DFT results

When the reaction Mo(CH2CHCH2)Cp(CO)2* → Mo(CH2CHCH2)(CO)2* + (Cp)* on Mo(321) precovered with 1.8 (Cp) per nm² (periodic surface cell of 1.67 square nanometres) is calculated with harmonic transition-state theory on r²SCAN+rVV10//rev-vdW-DF2 (remark: the same calculation in rev-vdW-DF2 missed its lab check on clean surfaces' barriers; an adsorbate's ring lies on the surface, and has nearly left its metal; it may split as it lands; the barrier may be far too high, as the path may not begin at the reactant's lowest pose; a lower path, on which other bonds change too, may exist; only an estimate, as no saddle converged; may be too fast, as any rise to the separated fragments isn't counted), the log10 of the forward rate constant in s⁻¹ (200 °C) is -40.8, the log10 of the forward rate constant in s⁻¹ (300 °C) is -31.0 and the log10 of the forward rate constant in s⁻¹ (400 °C) is -24.0.
We ran LDA on an anatase TiO₂ supercell of 16 formula units containing 4 P substituted for Ti and 1 Ti vacancy (lowest in energy of the arrangements tried, relaxed to σij = 0, P1 space group, ideal anatase frame with a ≤ b, one domain, fixed-strain response at 0 K) (remark: the same calculation in r2SCAN+rVV10 missed its lab check) and found that its lowest principal static permittivity is 14.6, its middle principal static permittivity is 21.3 and its highest principal static permittivity is 26.8.